Computed values

At the hybrid DFT (HSE06) level, a nearest-neighbor Sc_Al–Ca_Al pair in AlN (charge +1, spin 1, about Cs symmetry, nucleus: Al with 4 N at 1.85 to 1.94 Å, 1.94 Å from the atom with the most spin, mean of 2 alike) (remark: the isotropic part lacks core polarization) shows a ²⁷Al Fermi contact coupling A_iso of -10.9 MHz and an axial part b of the aluminum-27 hyperfine interaction (A∥ = A_iso + 2b) of 0.48 MHz.